{"formula": "Li2MgSi", "sg": "F-43m, no. 216", "case": "V_Li^{×} (next to 4 Li and 4 Mg), supercell size: 64 atoms", "xc": "DFT-PBEsol", "remark": "doubtful: the moment doesn't fit the electron count, so bands are partly filled on this k-mesh", "total spin magnetic moment of the cell [μ_B]": 1.245, "maximum spin magnetic moment on a single atom [μ_B]": 0.052}
{"formula": "Sr4IrO6", "sg": "R-3c", "case": "Br substituting for O, 1 in 24", "xc": "MS1", "total spin magnetic moment of the cell [μ_B]": 3, "maximum spin magnetic moment on a single atom [μ_B]": 0.632}
{"formula": "tetragonal palladium monosulfide", "case": "Na_Pd (site 1 of 3), doped with 12.5% sodium", "xc": "DFT-PBEsol", "remark": "doubtful", "total spin magnetic moment of the cell [μ_B]": 0.347, "maximum spin magnetic moment on a single atom [μ_B]": 0.071}
{"formula": "lutetium orthoaluminate", "sg": "Imma, no. 74", "case": "Cd_Al, on 1 of 8 sublattice sites", "xc": "TASK", "total spin magnetic moment of the cell [μ_B]": 0.999, "maximum spin magnetic moment on a single atom [μ_B]": 0.142}
{"formula": "MgAg2SnSe4", "sg": "I-42m, no. 121", "case": "As_Se, doped with 12.5% arsenic", "xc": "DFT-r2SCAN", "remark": "doubtful: the moment doesn't fit the electron count, so bands are partly filled on this k-mesh", "total spin magnetic moment of the cell [μ_B]": 0.501, "maximum spin magnetic moment on a single atom [μ_B]": 0.144}
{"formula": "Ca2PtO4", "sg": "Pbam, no. 55", "case": "N_O (next to 2 Pt), on 1 of 16 sublattice sites", "xc": "DFT (LDA)", "total spin magnetic moment of the cell [μ_B]": 0.999, "maximum spin magnetic moment on a single atom [μ_B]": 0.358}
{"formula": "Cs2AuBi", "sg": "Cmcm", "case": "Te substituting for Bi, 1 in 8", "xc": "B1WC", "remark": "doubtful", "total spin magnetic moment of the cell [μ_B]": 1}
{"formula": "K2CuP", "sg": "Cmcm", "case": "neutral Cu vacancy, 32-atom cell", "xc": "r²SCAN+D3(BJ)", "total spin magnetic moment of the cell [μ_B]": 1, "maximum spin magnetic moment on a single atom [μ_B]": 0.170}
{"formula": "ZnFePO5", "sg": "P-1, no. 2", "case": "V_O^{×} (site 4 of 5), supercell size: 32 atoms", "xc": "DFT-r2SCAN", "total spin magnetic moment of the cell [μ_B]": 0.000, "maximum spin magnetic moment on a single atom [μ_B]": 3.929}
{"formula": "BaCo2F6", "sg": "P-31m, no. 162", "case": "Mn_Co, on 1 of 6 sublattice sites", "xc": "SOGGA", "total spin magnetic moment of the cell [μ_B]": 20, "maximum spin magnetic moment on a single atom [μ_B]": 4.547}
{"formula": "ordered Mg0.25Cd0.5Zn0.25Te", "sg": "Pmm2, no. 25", "case": "V_Mg^{×}, supercell size: 32 atoms", "xc": "vdW-DF2", "remark": "doubtful: the moment doesn't fit the electron count, so bands are partly filled on this k-mesh", "total spin magnetic moment of the cell [μ_B]": 0.575, "maximum spin magnetic moment on a single atom [μ_B]": 0.095}
{"formula": "trigonal lithium metaniobate", "case": "As_Li, on 1 of 8 sublattice sites", "xc": "BEEF-vdW", "remark": "doubtful", "total spin magnetic moment of the cell [μ_B]": 2}
{"formula": "hexagonal Ga2S3", "sg": "P61", "case": "C substituting for S (site 3 of 3), 1 in 18", "xc": "r²SCAN+rVV10", "total spin magnetic moment of the cell [μ_B]": 2, "maximum spin magnetic moment on a single atom [μ_B]": 1.114}
{"formula": "Sc2TiVO6", "sg": "R3, no. 146", "case": "v_Sc^{×} (site 2 of 2), supercell size: 40 atoms", "xc": "mTASK", "remark": "not the ground state", "total spin magnetic moment of the cell [μ_B]": 9, "maximum spin magnetic moment on a single atom [μ_B]": 2.187}
{"formula": "BeZnS2", "sg": "Pna21", "case": "Cu substituting for Zn, 1 in 8", "xc": "r²SCAN+D3(BJ)", "total spin magnetic moment of the cell [μ_B]": 0.999, "maximum spin magnetic moment on a single atom [μ_B]": 0.403}
{"formula": "Ba5Co5O14", "sg": "P-3m1, no. 164", "case": "Hf_Ba (6-fold site), on 1 of 5 sublattice sites", "xc": "MGGAC", "total spin magnetic moment of the cell [μ_B]": 9, "maximum spin magnetic moment on a single atom [μ_B]": 2.986}